Simulation summary

Task: estimate the PBE result for Pt8GeSi3 [Pm].
Answer: mean separation ⟨d⟩ between platinum and its 13 closest neighbors 2.895 angstrom